First-principles data

Q: What does r2SCAN give for As on Si's site next to a vacancy of Si in α-quartz SiO2 (space group P3221) (remark: As_Si–v_Si(-1) has rearranged away from the named sites; the host may rearrange around As_Si–v_Si(-1); As_Si–v_Si(-3) may not be converged)?
A: The transition level above valence band (-1/-3) is 4.18 eV.

Task: estimate the HSE06 result for F replacing O next to Zn replacing Al in α-aluminum(III) oxide.
Answer: metastable transition level above valence band (-1/-2) 6.56 eV and metastable transition level below conduction band (-1/-2) 1.55 eV

Task: estimate the r²SCAN with HSE06 band edges result for an Al-on-Ca antisite in calcium monoaluminate (CaAl2O4) (space group P2_1/m, #11).
Answer: zero phonon line (hole capture at charge 0) 4.89 eV, relaxation energy (hole capture at charge 0) 1.63 eV, mean phonon energy (hole capture at charge 0) 64 meV, lower bound on the Huang Rhys factor (hole capture at charge 0) 25.4, classical barrier to nonradiative capture (hole capture at charge 0) 1.63 eV and emission peak if radiative (hole capture at charge 0) 3.26 eV

Task: estimate the HSE06 result for Co replacing Sb in BaSb2Se4 (space group P2_1/c, #14) (site 4e at 0.4 0.03 0.59).
Answer: transition level above valence band (0/-1) 0.01 eV and transition level below conduction band (0/-1) 1.64 eV

Task: estimate the r²SCAN with HSE06 band edges result for a N interstitial in Al2C3N6 (space group R-3c, #167).
Answer: emission width at 300 K (hole capture at charge -1) 0.78 eV

Task: estimate the r2SCAN result for a neutral Sr vacancy in strontium hexaaluminate (SrAl12O19) (Sr-rich).
Answer: unrelaxed formation energy 11.34 eV

Q: What does r²SCAN+rVV10 with HSE06 band edges give for La replacing Ba in Al2CaBa2P4 (space group C2/m, #12) (in the growth that favours it most)?
A: The formation energy with Fermi level in mid gap is 0.27 eV.

Q: What does r²SCAN+U+rVV10 give for the (10-14) surface plane of molysite (iron trichloride) (top layer Cl, then FeCl2, from the bulk band edges)?
A: The ionization potential is 8.14 eV.

Q: What does r²SCAN with HSE06 band edges give for interstitial H in SrB2S4 (space group P21/c) (in the growth that favours it most)?
A: The formation energy with Fermi level at valence band top (charge +1) is -0.21 eV and the formation energy with Fermi level at valence band top (charge -1) is 2.69 eV.

Q: What does HSE06 give for N on O's site in ZnO (space group P63mc) (site 2b at 1/3 2/3 0.96)?
A: The transition level above valence band (0/-1) is 1.45 eV and the transition level below conduction band (0/-1) is 0.98 eV.
As measured, ZnO (wurtzite, P63mc) has a defect level above the valence band of 209 meV, or 0.209 eV (for N, acceptor, bulk ZnO, DAP photoluminescence).

Task: estimate the r2SCAN result for a neutral F vacancy in TlIn3F10 (space group Pmma) (site 4i at 0.04 0 0.32, F-rich).
Answer: unrelaxed formation energy 5.50 eV

Task: estimate the r2SCAN result for the (100) surface plane of InZnMg2 (space group P4/mmm, #123) (top layer 2 Mg, then ZnIn).
Answer: work function 3.64 eV

Task: estimate the HSE06 result for In on Cd's site in Cd7ZnTe8 (space group F-43m) (site 4a at 0 0 0).
Answer: transition level above valence band (+1/0) 1.59 eV and transition level below conduction band (+1/0) 0.01 eV

Task: estimate the r²SCAN with HSE06 band edges result for Al replacing C in 24R-carborundum (site 3a at 0 0 0.24, in the growth that favours it most) (remark: further charges may be stable).
Answer: formation energy with Fermi level at valence band top (charge +3) 4.14 eV, formation energy with Fermi level at valence band top (charge +2) 4.96 eV, formation energy with Fermi level at valence band top (charge +1) 5.87 eV, formation energy with Fermi level at valence band top (charge 0) 7.26 eV and formation energy with Fermi level at valence band top (charge -1) 9.52 eV

Q: What does r²SCAN+rVV10 with HSE06 band edges give for a Sc vacancy in Sc2NdNa3Te6 (space group C2/m, #12) (remark: further charges may be stable)?
A: The unpaired electrons (charge +1) is 0.00, the unpaired electrons (charge -2) is 1 and the unpaired electrons (charge -3) is 0.00.

Task: estimate the r²SCAN+rVV10 result for the (001) surface plane of Sr3BaS4 (space group P4/mmm, #123) (top layer SrS, then SrS and SrS, from the bulk band edges).
Answer: ionization potential 4.86 eV

Q: What does r2SCAN give for the (001) surface plane of MgSe2 (space group Pnnm, #58) (top layer MgSe2, then MgSe2)?
A: The outer atoms move out from slab middle (Mg) is -0.38 Å and the outer atoms move out from slab middle (Se) is 0.12 Å.

Task: estimate the r²SCAN with HSE06 band edges result for N replacing Se in olivine-type Mg2SiSe4 (site 4c at 0.07 0.25 0.74, in the growth that favours it most) (remark: further charges may be stable).
Answer: formation energy with Fermi level in mid gap 1.85 eV

Task: estimate the r²SCAN with HSE06 band edges result for Mn on Sc's site in delafossite AgScO2 (space group R-3m).
Answer: unpaired electrons (charge +1) 3, unpaired electrons (charge 0) 4 and unpaired electrons (charge -1) 5

Task: estimate the r²SCAN with HSE06 band edges result for Ce replacing Ag in Al2Ag2Se3S (space group C2, #5).
Answer: emission width at 300 K (hole capture at charge +1) 0.26 eV

Q: What does r2SCAN give for a random alloy of AgGa0.9Al0.1O2 (space group R-3m)?
A: The mixing energy is 1.6 meV/atom, the interaction parameter is 0.072 eV per shared site, the density is 7.18 g/cm³ and the volume above Vegard's law is 0.0 %.

Q: What does r2SCAN give for the (10-14) surface plane of Cu4BaAs2 (space group R-3m, #166) (top layer Cu, then Cu and As)?
A: The surface energy is 0.66 J/m².

Task: estimate the r²SCAN+U result for the (01-12) surface plane of MgMnC2O6 (space group R-3, #148) (top layer a half layer of C2O2, then 2 O).
Answer: outer atoms move out from slab middle (O) -0.22 Å and outer atoms move out from slab middle (C) -0.60 Å

Q: What does r2SCAN give for the (001) surface plane of Pt2ErSi2 (space group I4/mmm, #139) (top layer a half layer of Er, then Si)?
A: The tensile surface stress averaged over directions is -0.5 N/m.